Simulation summary

Within HSE06, TaCr2 (Fd-3m) (+2.25% biaxial strain in the (111) plane) is found to have a computed energy band gap of 0.00 eV.
Within r2SCAN, AgLuFr₂I₆ (Fm3̄m) is found to have a directionally averaged hole effective mass (harmonic mean) of 0.560 m_e and a highest phonon frequency at q = 0 for the cell used in the calculation of 135.3 cm^-1.
Within r2SCAN, NbW₃C₄ (Amm2) is found to have a ΔEf of -0.23 eV/atom.
GaNaS₂ (I4/mcm) was studied in HISS, where its computed energy band gap equals 4.20 eV.
Within HSE06, Pb₃GeSe₄ (P4/mmm) (constrained to the Pb₃SnSe₄ lattice) is found to have a computed energy band gap of 0.69 eV.
Within PBEsol, ZnPb₃SeTe₃ (Pm) is found to have a volume per atom of 33.8 Å3/atom.
Within WC, Ga (Cmcm) is found to have a near-Fermi-level density of states (DOS, window half-width ≈ 0.2 eV) of 0.353 states/eV per atom and an avg. Fermi velocity vF of 13.93 10⁵ m/s.
Mg2CdTi3Ru3Ir3 (Imm2) was studied in WC, where its near-Fermi-level density of states (DOS, window half-width ≈ 0.4 eV) equals 0.744 states/eV per atom.